Relaxed structures from a DFT study of interstitial Zn at the P core of the Lomer edge dislocation in GaP (F-43m)

They can include metastable forms and reference structures, such as a clean host or a free molecule. Learned potentials proposed many of the starting structures, and made any amorphous part.

The defect in the dipole's cell (Ga280P280Zn, charge -3, net moment 1 μB), relaxed in r2SCAN:
561
Lattice="19.1433 -19.3605 -1.9294 19.1434 19.3605 1.9258 0 0 15.4207" pbc="T T T"
P 29.309 -4.782 -0.079
Ga 19.192 -17.292 -0.003
P 21.204 -15.915 0
P 17.41 -15.83 -0.007
Ga 19.667 -11.766 0
Ga 23.497 -11.812 0.002
Ga 15.909 -11.678 0
Ga 12.143 -11.524 0.002
P 25.487 -10.473 0.003
P 21.599 -10.389 0.001
P 10.205 -10.266 0.002
P 14.073 -10.271 0.001
P 17.82 -10.341 0.001
Ga 8.294 -6.423 0.002
Ga 12.119 -6.423 0.002
Ga 15.871 -6.316 0.001
Ga 19.593 -6.226 0.001
Ga 23.451 -6.221 0
Ga 27.367 -6.202 -0.028
Ga 31.293 -6.156 0.014
P 10.206 -5.168 0.002
P 6.46 -5.03 0.002
P 13.953 -5.031 0.001
P 17.653 -4.846 0.001
P 21.463 -4.835 0.002
P 25.344 -4.798 0.002
P 33.334 -4.771 0.015
Ga 9 -1.195 0.002
Ga 11.42 -1.195 0.002
Ga 5.335 -0.792 0.002
Ga 15.087 -0.792 0
Ga 1.487 -0.711 0.001
Ga 18.938 -0.713 -0.003
Ga 22.816 -0.671 -0.006
Ga 35.899 -0.662 -0.005
Ga 26.73 -0.599 -0.017
Ga 32.04 -0.548 -0.001
P 18.834 -18.632 1.93
Ga 21.408 -14.551 1.93
Ga 17.605 -14.489 1.93
P 23.413 -13.206 1.931
P 19.56 -13.127 1.93
P 15.837 -12.998 1.929
Ga 10.205 -8.977 1.93
Ga 14.066 -8.979 1.929
Ga 17.825 -9.002 1.929
Ga 21.605 -8.999 1.93
Ga 25.487 -9.04 1.935
Ga 29.34 -9.037 1.936
P 8.271 -7.713 1.93
P 12.139 -7.714 1.929
P 15.944 -7.633 1.929
P 19.688 -7.597 1.929
P 23.53 -7.623 1.931
P 27.397 -7.589 1.944
Ga 10.208 -3.889 1.93
Ga 6.583 -3.723 1.93
Ga 13.834 -3.723 1.929
Zn 28.785 -3.713 1.887
Ga 17.449 -3.487 1.929
Ga 21.244 -3.459 1.929
Ga 25.114 -3.395 1.935
Ga 33.559 -3.365 1.949
P 8.456 -2.435 1.93
P 11.961 -2.436 1.93
P 4.934 -2.13 1.931
P 15.484 -2.13 1.929
P 19.255 -2.063 1.928
P 23.073 -2.028 1.93
P 35.632 -2.021 1.928
P 26.992 -1.937 1.919
P 31.788 -1.813 1.944
Ga 7.871 1.831 1.931
Ga 12.553 1.831 1.93
Ga 3.903 2.016 1.93
Ga 16.52 2.015 1.927
Ga 20.372 2.063 1.924
Ga 24.134 2.138 1.902
Ga 34.587 2.168 1.897
Ga 27.706 2.529 1.938
Ga 31 2.541 1.939
P 10.21 2.98 1.932
P 6.003 3.328 1.932
P 14.418 3.33 1.929
P 18.361 3.446 1.925
P 22.163 3.514 1.916
P 25.762 3.751 1.925
P 32.942 3.763 1.926
P 29.349 4.096 1.928
Ga 8.271 7.411 1.932
Ga 12.142 7.414 1.932
Ga 16.056 7.554 1.928
Ga 19.889 7.594 1.925
Ga 23.646 7.68 1.925
Ga 27.411 7.836 1.928
P 10.204 8.871 1.935
P 14.063 8.897 1.931
P 17.955 8.975 1.928
P 21.735 9.019 1.926
P 25.48 9.089 1.927
Ga 23.684 13.045 1.927
Ga 19.958 13.138 1.927
Ga 16.085 13.158 1.932
P 18.088 14.532 1.931
P 21.902 14.516 1.928
Ga 29.454 -0.97 2.527
P 24.564 0.837 3.843
Ga 19.19 -17.293 3.863
P 21.202 -15.915 3.858
P 17.406 -15.834 3.865
Ga 19.67 -11.762 3.857
Ga 23.5 -11.809 3.86
Ga 15.909 -11.676 3.858
Ga 12.142 -11.523 3.859
P 25.49 -10.472 3.865
P 21.602 -10.386 3.858
P 10.204 -10.266 3.858
P 14.073 -10.27 3.858
P 17.821 -10.34 3.857
Ga 8.294 -6.424 3.857
Ga 12.118 -6.423 3.857
Ga 15.869 -6.317 3.857
Ga 19.59 -6.226 3.858
Ga 23.449 -6.218 3.863
Ga 27.372 -6.172 3.918
Ga 31.27 -6.129 3.865
P 10.206 -5.169 3.857
P 6.46 -5.031 3.857
P 13.952 -5.031 3.857
P 17.65 -4.845 3.857
P 21.457 -4.833 3.858
P 25.334 -4.792 3.867
P 29.293 -4.753 3.898
P 33.338 -4.776 3.863
Ga 9.001 -1.196 3.858
Ga 11.42 -1.196 3.858
Ga 5.34 -0.792 3.859
Ga 15.083 -0.791 3.858
Ga 1.5 -0.71 3.86
Ga 18.926 -0.712 3.858
Ga 22.784 -0.67 3.865
Ga 35.935 -0.664 3.857
Ga 26.601 -0.546 3.87
Ga 32.202 -0.489 3.871
P 7.438 0.513 3.859
P 12.983 0.513 3.858
P 3.544 0.67 3.86
P 16.881 0.67 3.855
P 20.74 0.723 3.854
P 34.194 0.886 3.856
P 28.223 1.264 3.875
P 30.493 1.275 3.88
Ga 10.209 4.451 3.859
Ga 6.161 4.713 3.86
Ga 14.257 4.715 3.857
Ga 18.151 4.811 3.855
Ga 21.958 4.861 3.851
Ga 25.657 5.072 3.853
Ga 33.044 5.08 3.855
Ga 29.349 5.338 3.857
P 8.251 5.964 3.861
P 12.165 5.965 3.86
P 16.145 6.159 3.857
P 20.001 6.229 3.853
P 23.721 6.358 3.853
P 27.418 6.556 3.856
P 31.279 6.558 3.856
Ga 14.059 10.331 3.863
Ga 17.943 10.369 3.855
Ga 21.728 10.36 3.854
Ga 25.487 10.382 3.855
P 16.016 11.748 3.858
P 23.61 11.728 3.855
P 12.139 11.774 3.87
P 19.864 11.767 3.855
Ga 18.315 15.91 3.857
Ga 22.112 15.874 3.856
P 20.31 17.301 3.857
Ga 29.376 -2.452 4.722
P 27.055 -1.881 5.747
P 31.685 -1.843 5.736
P 18.802 -18.641 5.785
Ga 21.408 -14.55 5.786
Ga 17.61 -14.484 5.791
P 23.413 -13.207 5.787
P 19.563 -13.124 5.785
P 15.84 -12.994 5.788
Ga 10.204 -8.976 5.785
Ga 14.066 -8.977 5.785
Ga 17.825 -9.001 5.785
Ga 21.606 -8.997 5.788
Ga 25.487 -9.043 5.802
Ga 29.349 -9.03 5.789
P 8.271 -7.713 5.785
P 12.138 -7.713 5.785
P 15.944 -7.633 5.785
P 19.689 -7.596 5.786
P 23.531 -7.624 5.791
P 27.395 -7.606 5.83
Ga 10.209 -3.889 5.785
Ga 6.58 -3.722 5.785
Ga 13.838 -3.721 5.785
Ga 17.462 -3.486 5.785
Ga 21.275 -3.453 5.786
Ga 25.211 -3.38 5.793
Ga 33.494 -3.37 5.792
P 8.454 -2.435 5.785
P 11.963 -2.436 5.786
P 4.928 -2.131 5.785
P 15.492 -2.131 5.784
P 19.272 -2.064 5.784
P 23.121 -2.035 5.784
P 35.59 -2.026 5.779
Ga 7.87 1.831 5.787
Ga 12.552 1.831 5.786
Ga 3.901 2.016 5.789
Ga 16.52 2.015 5.785
Ga 20.374 2.064 5.786
Ga 24.142 2.138 5.796
Ga 34.578 2.166 5.814
Ga 27.697 2.551 5.795
Ga 31.004 2.56 5.801
P 10.209 2.982 5.787
P 6.002 3.329 5.788
P 14.417 3.33 5.785
P 18.36 3.446 5.784
P 22.166 3.513 5.783
P 25.754 3.767 5.789
P 32.948 3.775 5.792
P 29.348 4.11 5.793
Ga 8.272 7.414 5.791
Ga 12.14 7.417 5.788
Ga 16.052 7.556 5.786
Ga 19.883 7.599 5.778
Ga 23.644 7.681 5.782
Ga 27.409 7.836 5.784
P 10.205 8.872 5.792
P 14.062 8.897 5.791
P 17.951 8.979 5.781
P 21.733 9.02 5.781
P 25.479 9.09 5.783
Ga 23.685 13.044 5.783
Ga 19.959 13.137 5.784
Ga 16.086 13.156 5.789
P 18.091 14.533 5.784
P 21.904 14.516 5.784
P 29.349 -4.65 7.567
Ga 19.176 -17.297 7.712
P 21.193 -15.92 7.711
P 17.389 -15.843 7.71
Ga 19.669 -11.762 7.713
Ga 23.497 -11.814 7.717
Ga 15.91 -11.673 7.715
Ga 12.142 -11.517 7.717
P 25.487 -10.478 7.723
P 21.601 -10.388 7.714
P 10.203 -10.262 7.714
P 14.074 -10.267 7.714
P 17.822 -10.339 7.714
Ga 8.293 -6.423 7.713
Ga 12.12 -6.422 7.713
Ga 15.875 -6.315 7.712
Ga 19.602 -6.222 7.713
Ga 23.477 -6.206 7.713
Ga 27.475 -6.108 7.741
Ga 31.222 -6.106 7.735
P 10.207 -5.168 7.713
P 6.459 -5.03 7.713
P 13.955 -5.031 7.713
P 17.659 -4.845 7.712
P 21.476 -4.832 7.711
P 25.38 -4.792 7.713
P 33.321 -4.784 7.711
Ga 8.999 -1.195 7.713
Ga 11.419 -1.195 7.713
Ga 5.33 -0.792 7.714
Ga 15.089 -0.792 7.712
Ga 1.476 -0.712 7.715
Ga 18.943 -0.712 7.712
Ga 22.828 -0.669 7.71
Ga 35.876 -0.665 7.709
Ga 26.758 -0.592 7.699
Ga 31.955 -0.585 7.706
P 7.432 0.512 7.714
P 12.986 0.511 7.713
P 3.53 0.667 7.715
P 16.889 0.667 7.711
P 20.761 0.718 7.71
P 24.632 0.807 7.713
P 34.079 0.818 7.719
P 28.231 1.273 7.72
P 30.473 1.275 7.72
Ga 10.209 4.452 7.716
Ga 6.161 4.714 7.716
Ga 14.254 4.717 7.712
Ga 18.147 4.812 7.712
Ga 21.945 4.87 7.708
Ga 25.65 5.08 7.718
Ga 33.044 5.088 7.719
Ga 29.346 5.349 7.72
P 8.252 5.963 7.717
P 12.163 5.967 7.715
P 16.143 6.159 7.712
P 19.993 6.237 7.705
P 23.713 6.363 7.711
P 27.412 6.562 7.716
P 31.279 6.564 7.717
Ga 14.051 10.341 7.718
Ga 17.944 10.367 7.712
Ga 21.728 10.359 7.71
Ga 25.487 10.382 7.711
P 16.019 11.746 7.715
P 23.61 11.728 7.711
P 12.138 11.79 7.729
P 19.864 11.766 7.712
Ga 18.287 15.912 7.712
Ga 22.101 15.875 7.712
P 20.292 17.299 7.711
Ga 29.347 -3.365 9.536
P 18.792 -18.644 9.638
Ga 21.403 -14.555 9.638
Ga 17.603 -14.49 9.634
P 23.408 -13.214 9.64
P 19.558 -13.128 9.637
P 15.835 -12.998 9.639
Ga 10.205 -8.973 9.642
Ga 14.068 -8.975 9.641
Ga 17.828 -8.998 9.64
Ga 21.611 -8.995 9.64
Ga 25.495 -9.036 9.647
P 8.271 -7.711 9.641
P 12.14 -7.711 9.641
P 15.947 -7.631 9.641
P 19.694 -7.595 9.64
P 23.538 -7.62 9.639
P 27.412 -7.593 9.645
Ga 10.208 -3.888 9.64
Ga 6.576 -3.72 9.64
Ga 13.841 -3.72 9.64
Ga 17.47 -3.484 9.639
Ga 21.296 -3.452 9.637
Ga 25.242 -3.379 9.625
Ga 33.457 -3.377 9.627
P 8.452 -2.435 9.64
P 11.964 -2.436 9.64
P 4.92 -2.132 9.641
P 15.497 -2.132 9.639
P 19.286 -2.066 9.638
P 23.149 -2.035 9.636
P 27.164 -1.951 9.616
P 35.554 -2.031 9.636
P 31.537 -1.946 9.622
Ga 7.867 1.83 9.641
Ga 12.554 1.83 9.641
Ga 3.894 2.014 9.642
Ga 16.522 2.016 9.637
Ga 20.38 2.061 9.639
Ga 24.132 2.126 9.639
Ga 34.56 2.134 9.643
Ga 31 2.546 9.65
P 10.209 2.979 9.641
P 5.998 3.326 9.642
P 14.419 3.33 9.638
P 18.365 3.444 9.636
P 22.165 3.517 9.628
P 25.75 3.754 9.638
P 32.943 3.762 9.64
P 29.345 4.096 9.644
Ga 8.275 7.414 9.646
Ga 12.141 7.417 9.644
Ga 16.054 7.556 9.64
Ga 19.887 7.595 9.637
Ga 23.644 7.683 9.64
Ga 27.408 7.841 9.642
P 10.207 8.874 9.647
P 14.063 8.898 9.643
P 17.955 8.976 9.639
P 21.733 9.021 9.639
P 25.478 9.093 9.64
Ga 23.683 13.045 9.639
Ga 19.955 13.139 9.639
Ga 16.078 13.16 9.64
P 18.083 14.532 9.638
P 21.9 14.516 9.639
Ga 27.693 2.539 9.652
P 24.643 0.802 11.549
Ga 19.181 -17.297 11.562
P 21.196 -15.92 11.565
P 17.395 -15.841 11.557
Ga 19.669 -11.763 11.563
Ga 23.495 -11.818 11.565
Ga 15.908 -11.677 11.566
Ga 12.142 -11.522 11.568
P 25.485 -10.485 11.563
P 21.601 -10.389 11.564
P 10.204 -10.264 11.568
P 14.073 -10.27 11.567
P 17.82 -10.341 11.566
Ga 8.293 -6.421 11.569
Ga 12.12 -6.421 11.568
Ga 15.875 -6.314 11.568
Ga 19.601 -6.223 11.566
Ga 23.466 -6.212 11.565
Ga 27.395 -6.146 11.562
Ga 31.303 -6.14 11.565
P 10.207 -5.167 11.568
P 6.458 -5.029 11.568
P 13.956 -5.03 11.568
P 17.659 -4.844 11.567
P 21.474 -4.831 11.566
P 25.363 -4.781 11.562
P 33.335 -4.772 11.567
P 29.35 -4.672 11.555
Ga 8.999 -1.194 11.567
Ga 11.42 -1.194 11.567
Ga 5.326 -0.792 11.568
Ga 15.094 -0.791 11.567
Ga 1.469 -0.712 11.568
Ga 18.949 -0.712 11.565
Ga 22.84 -0.674 11.567
Ga 35.861 -0.667 11.564
Ga 26.767 -0.617 11.55
Ga 31.918 -0.615 11.562
P 7.431 0.511 11.568
P 12.989 0.511 11.567
P 3.526 0.667 11.568
P 16.893 0.669 11.562
P 20.772 0.713 11.564
P 34.06 0.808 11.555
P 28.229 1.261 11.577
P 30.469 1.267 11.576
Ga 10.21 4.449 11.569
Ga 6.159 4.71 11.569
Ga 14.258 4.713 11.567
Ga 18.153 4.809 11.563
Ga 21.958 4.861 11.56
Ga 25.658 5.072 11.565
Ga 33.039 5.081 11.564
Ga 29.346 5.34 11.571
P 8.252 5.96 11.57
P 12.166 5.962 11.569
P 16.147 6.156 11.566
P 20.002 6.23 11.564
P 23.721 6.358 11.566
P 27.416 6.558 11.567
P 31.276 6.56 11.567
Ga 10.208 10.324 11.58
Ga 14.06 10.331 11.575
Ga 17.944 10.369 11.566
Ga 21.727 10.361 11.566
Ga 25.486 10.384 11.568
P 16.017 11.747 11.568
P 23.609 11.73 11.567
P 12.144 11.774 11.574
P 19.863 11.768 11.566
Ga 18.262 15.911 11.565
Ga 22.089 15.876 11.566
P 20.274 17.296 11.566
P 18.815 -18.638 13.492
Ga 21.407 -14.552 13.492
Ga 17.608 -14.487 13.483
P 23.411 -13.209 13.495
P 19.562 -13.126 13.49
P 15.836 -13 13.493
Ga 25.476 -9.055 13.485
Ga 10.205 -8.976 13.495
Ga 14.067 -8.978 13.495
Ga 17.825 -9.002 13.493
Ga 21.604 -9 13.492
P 8.271 -7.713 13.495
P 12.139 -7.713 13.495
P 15.944 -7.633 13.494
P 19.689 -7.596 13.493
P 23.53 -7.625 13.49
P 27.394 -7.618 13.474
Ga 10.208 -3.887 13.496
Ga 6.577 -3.72 13.495
Ga 13.841 -3.72 13.495
Ga 17.47 -3.484 13.494
Ga 21.291 -3.456 13.496
Ga 25.228 -3.389 13.496
Ga 33.459 -3.372 13.501
Ga 29.337 -3.26 13.507
P 8.453 -2.434 13.495
P 11.964 -2.435 13.495
P 4.921 -2.131 13.496
P 15.497 -2.132 13.494
P 19.285 -2.065 13.491
P 23.147 -2.043 13.497
P 35.558 -2.032 13.496
P 27.142 -1.942 13.482
P 31.558 -1.918 13.511
Ga 7.868 1.83 13.496
Ga 12.554 1.83 13.495
Ga 3.897 2.014 13.495
Ga 16.524 2.014 13.491
Ga 20.382 2.06 13.488
Ga 24.153 2.123 13.473
Ga 34.566 2.146 13.465
Ga 27.703 2.527 13.517
Ga 31.001 2.54 13.51
P 10.21 2.979 13.496
P 5.999 3.326 13.497
P 14.42 3.328 13.494
P 18.366 3.443 13.491
P 22.176 3.505 13.486
P 25.764 3.753 13.492
P 32.941 3.763 13.488
P 29.347 4.093 13.494
Ga 8.273 7.406 13.499
Ga 12.144 7.409 13.498
Ga 16.057 7.551 13.495
Ga 19.886 7.596 13.49
Ga 23.646 7.68 13.492
Ga 27.41 7.837 13.494
P 10.209 8.863 13.499
P 14.067 8.889 13.497
P 17.954 8.976 13.492
P 21.735 9.02 13.492
P 25.48 9.09 13.494
Ga 23.682 13.046 13.494
Ga 19.955 13.14 13.493
Ga 16.088 13.155 13.495
P 18.083 14.534 13.495
P 21.898 14.517 13.494
P 7.435 0.512 15.424
P 12.985 0.512 15.423
P 3.536 0.668 15.424
P 16.887 0.668 15.42
P 20.755 0.718 15.416
P 24.623 0.802 15.403
P 34.122 0.841 15.393
P 28.242 1.239 15.438
P 30.484 1.257 15.431
Ga 10.209 4.449 15.425
Ga 6.16 4.711 15.424
Ga 14.257 4.713 15.422
Ga 18.151 4.809 15.419
Ga 21.953 4.863 15.41
Ga 25.659 5.072 15.419
Ga 33.041 5.079 15.417
Ga 29.348 5.337 15.419
P 8.251 5.96 15.426
P 12.165 5.963 15.425
P 16.146 6.156 15.422
P 19.999 6.232 15.415
P 23.72 6.356 15.419
P 27.418 6.556 15.421
P 31.278 6.558 15.42
Ga 10.208 10.314 15.424
Ga 14.065 10.328 15.421
Ga 17.946 10.366 15.421
Ga 21.729 10.359 15.419
Ga 25.487 10.382 15.421
P 16.019 11.747 15.424
P 23.61 11.729 15.42
P 12.144 11.777 15.425
P 19.865 11.767 15.42
Ga 18.266 15.911 15.424
Ga 22.091 15.877 15.422
P 20.277 17.298 15.422
